DFT results

ScZnSn (P6$_3$/mmc); r2SCAN; highest phonon energy 30 meV
Mg$_3$TeSe$_2$ (Cc), electron transport; HSE06 + SOC; Seebeck coefficient at 300 K (doping 1e+18 per cm³) -288 μV/K; Seebeck coefficient at 300 K (doping 1e+19 per cm³) -116 μV/K; Seebeck coefficient at 300 K (doping 1e+20 per cm³) -32 μV/K
Sr$_3$P$_{14}$ (P2$_1$/c), electron transport; HSE06 + SOC; Seebeck coefficient at 600 K (doping 1e+18 per cm³) -704 μV/K; Seebeck coefficient at 600 K (doping 1e+19 per cm³) -506 μV/K; Seebeck coefficient at 600 K (doping 1e+20 per cm³) -309 μV/K; Seebeck coefficient at 600 K (doping 1e+21 per cm³) -123 μV/K
CaFeSn(PO4)3 (R3c); r2SCAN+U; rms displacement along one axis at 0 K (Ca) 0.053 Å; rms displacement along one axis at 0 K (Fe) 0.040 Å; rms displacement along one axis at 0 K (Sn) 0.031 Å; rms displacement along one axis at 0 K (P) 0.039 Å; rms displacement along one axis at 0 K (O) 0.062 Å
CaHf(AsO$_4$)$_2$ (I$\bar{4}$m2); r2SCAN; rms displacement at 298 K (O, c) 0.075 Å; rms displacement at 298 K (O, perpendicular to c) 0.096 Å
La2ScCrS6 (P21/c); HSE06; electronic permittivity 7.35; refractive index 2.71; birefringence 0.072; reflectance below the gap 0.213; electronic polarisability 35.1 Å³ per formula unit
Zn(AsF$_6$)$_2$ (zinc hexafluoroarsenate) (P$\bar{1}$); HSE06; electronic permittivity 2.12; refractive index 1.46; birefringence 0.010; reflectance below the gap 0.035; electronic polarisability 11.4 Å³ per formula unit
Sn$_2$P$_2$Se$_6$ (tin hexaselenohypodiphosphate) (P2$_1$/c), at a temperature of 300 K; r2SCAN+rVV10; frequency below which heat is carried in 100 nm grains (50%) 25 cm-1; frequency below which heat is carried in 100 nm grains (90%) 83 cm-1
Sr2MgP2 (Cmc21), at 300 K; r2SCAN+rVV10; cubic forces at classical thermal displacements percent of harmonic 16; four phonon percent of heat carrying phonons scattering 4; tunnelling percent of conductivity 4
BaSrGe (Pnma); HSE06 + SOC; undoped conductivity over relaxation time (300 K) 0.0012 ×10¹⁸ per Ω m s; undoped conductivity over relaxation time (600 K) 0.10 ×10¹⁸ per Ω m s; undoped conductivity over relaxation time (900 K) 0.55 ×10¹⁸ per Ω m s
MgTi$_2$O$_2$(PO$_4$)$_2$ (P2$_1$/c), at a temperature of 300 K; r2SCAN; frequency below which heat is carried in 100 nm grains (50%) 97 cm-1; frequency below which heat is carried in 100 nm grains (90%) 297 cm-1
MgTe (magnesium telluride) (R$\bar{3}$m), at a temperature of 300 K; r2SCAN+rVV10; lattice thermal conductivity 6.5 W/(m K); isotopically pure lattice thermal conductivity 6.7 W/(m K); lattice thermal conductivity in 100 nm grains 3.6 W/(m K); lattice thermal diffusivity 5.5 mm²/s; isochoric heat capacity 1.18 MJ/(m³ K); heat capacity weighted anharmonic linewidth percent of frequency 1.5